First-principles data

crystal; case; functional; remark; result
(Er, H) co-doped anatase TiO2 (1 Er_Ti + 1 H_i in 16 f.u.); minimum-energy configuration among those examined, at zero applied stress; GGA-PBEsol; "the same calculation in r2SCAN+rVV10 missed its lab check; the rutile cell can't hold a distortion that may lower it; these methods wrongly put other TiO2 phases below rutile"; energy relative to rutile -50.4 meV per formula unit
decomposition of N2O* to N2* + O* over Ir(111) in the presence of coadsorbed cyclopentadienyl (Cp) at 1.9 nm⁻²; cell cross-section 1.61 nm^2; harmonic transition-state theory on rev-vdW-DF2; "this method missed its lab check on clean surfaces' barriers; the layer has a lower arrangement that the search missed; counts from the reactant's rearranged layer; the top may be too high, as its layer is in a higher form than the reactant's"; "log10(k_rev/s⁻¹) at 300 °C, per site at unit coverages -5.6; log₁₀ of the reaction probability per gas-surface collision at 300 °C, without blocking by the layer 0.0"
V_O near an interface of the La-doped HfO2/SiO2/Si(001) stack; 4.8 Å into the amorphous HfO2 from interface 2, the first interface of SiO2 with HfO2, total charge 0, reaction: the O vacancy + H2 → 2 H on its cations; r²SCAN + transition-state theory with a kT/h prefactor; "one path at one site in one model; the reactants have a lower arrangement; not checked against measurements"; "log10 kf (kf in s⁻¹, ZPE-corrected) at 125 °C 10.7; log10 kf (kf in s⁻¹, ZPE-corrected) at 400 °C 11.9"
amorphous InGaZnO_x (In/Ga/Zn molar ratio 5/1/6); metal with a share of the trapped electrons at an O vacancy (charge 0); LAK on r²SCAN geometries; "such values missed their lab check; a learned potential made the glass; some sites may ionize in a larger cell; some sites include a lasting rearrangement of the glass"; "mean abs(C_Q) of ⁶⁷Zn for 9 sites with Zn as that atom 15.6 MHz; smallest magnitude of C_Q = e²qQ/h for ⁶⁷Zn among 9 sites where the species is Zn 6.6 MHz; greatest magnitude of C_Q = e²qQ/h for ⁶⁷Zn among 9 sites where the species is Zn 20.5 MHz; 1σ dispersion in the magnitude of C_Q (e²qQ/h) for ⁶⁷Zn over 9 zinc sites 5.3 MHz; average magnitude of C_Q(⁷¹Ga) over 7 such Ga sites 14.8 MHz; absolute ⁷¹Ga C_Q (lowest of 7 sites where that metal is Ga) 9.6 MHz"
α-cristobalite SiO2(101) with 4.9 single silanols per nm²; band of the Ru-C stretch of CH bonded to two C and Ru (one mode per cell) at the reacting site before the step O-Ru(C5H5)* + HCOOH → O-Ru(O2CH)* + CpH (earlier: RuCp2 binds at O-H and loses Cp as CpH), 1.6 nm² cell; rev-vdW-DF2; -; mean bond length ⟨r⟩ of the stretching bonds 2.093 Å
Si3N4 on the polar faces of Al0.25Ga0.75N; "N dangling bond (backed by two Si and one Al) with Se in place of the N (charge 0; 1.4 Å into the amorphous Si3N4 from the interface at the metal face (0001) of Al0.25Ga0.75N; nearest its centre are Se at 0.0 Å, Si at 2.3 Å and Si at 2.3 Å) in a stack"; PBEsol on HSE06 geometries; "atoms' shifts narrowly missed their lab check; one small model of the interface"; initial-state N 1s XPS shift produced by the defect at a single atomic site 3.5 Å from its center -0.05 eV
amorphous In-Zn oxide (In:Zn = 1:5); "Zn atom (bonded to 4 O and 1 H; to 4 O without the defect; 2.16 Å from the defect) at interstitial H (charge -1; as H on metal; nearest metals Zn at 1.6 Å, Zn at 1.8 Å, Zn at 2.2 Å, Zn at 3.3 Å and Zn at 3.3 Å)"; HSE06 on r²SCAN geometries; "such values missed their lab check; a learned potential made the glass; usually not the lowest form at this charge; includes a lasting rearrangement of the glass"; ⁶⁷Zn quadrupolar coupling constant C_Q 23.7 MHz
non-crystalline In-Ga oxide of metal composition In:Ga = 1:5; "In atom (with a share of the trapped electrons; neighbours O at 2.14, 2.22, 2.23 and 2.31 Å; nearest metal Ga at 2.74 Å; 2.18 Å from the defect) at an O vacancy (charge 0; the missing O was bonded to 1 In and 2 Ga; nearest metals Ga at 1.6 Å, Ga at 2.1 Å, In at 2.2 Å, Ga at 3.0 Å and Ga at 3.3 Å)"; r²SCAN; a learned potential made the glass; ns(defect) − ns(no defect) within the same atom's sphere 0.12
amorphous In-Ga-Zn oxide (In:Ga:Zn = 5:1:3); "In atom (bonded to 6 O; 3.49 Å from the defect) at an O vacancy holding one H (charge +1; as H on metal; the missing O was bonded to 1 In, 1 Ga and 1 Zn; nearest metals Ga at 1.7 Å, Zn at 1.8 Å, In at 2.3 Å, Zn at 3.4 Å and In at 3.5 Å)"; r²SCAN; "such values missed their lab check, which had only other elements; a learned potential made the glass"; "¹¹⁵In C_Q -137 MHz; EFG tensor asymmetry 0.69"
wurtzite aluminum nitride; nitrogen–aluminum divacancy, spin magnetic moments of 1 and 0 μB in charge states +1 and 0, respectively, metastable in charge state 0; r²SCAN; such values missed their lab check; "Franck–Condon shift dFC in charge state +1, from the geometry of charge state 0 0.49 eV; dimensionless Huang–Rhys coupling constant S for the defect relaxing in charge state +1 from its charge 0 geometry 7.3; ħω_eff, charge state q = +1, along the +1/0 configuration coordinate 52 meV; Franck–Condon shift dFC in charge state 0, from the geometry of charge state +1 0.66 eV; dimensionless Huang–Rhys coupling constant S for the defect relaxing in charge state 0 from its charge +1 geometry 9.4; ħω_eff, charge state q = 0, along the +1/0 configuration coordinate 60 meV"
NH2/NH-terminated β-Si3N4(0001) (6.0 NH2/nm², 6.0 NH/nm²); "etch step (*N)SiF3 + COF2(g) → *N(COF) + SiF4(g) (COF2 breaking the last Si-N back bond; once the site has reacted with 2 HF; the site also has a dative bond), supercell cross-section 1.50 nm²"; r²SCAN+rVV10; "this method missed its lab check on barriers; a higher saddle may lie on the way; a lower path may exist; other bonds change too; the reference surface relaxed to a lower form; the saddle covers only a later part of the step"; "energy barrier from the adsorbed reactants to the transition state 2.35 eV; E(TS) − E(separated reactants) 1.89 eV; effective activation energy Ea,eff (largest rise from any state to any subsequent state, desorption included) 2.35 eV"
bare Mo(110) surface; S atom (bonded to 4 Mo of the surface) of reacted SO2 (split into 2 × O (on Mo) and S (on Mo)), adsorption density 0.89 nm⁻²; RPBE ΔSCF on r²SCAN+rVV10 geometries; "not checked against measurements; other products may be lower"; work-function-corrected S 2p3/2 binding energy shift vs. S with 2 bonded O neighbours in SO2 vapour (Φ of the adsorbate-free surface added) -8.38 eV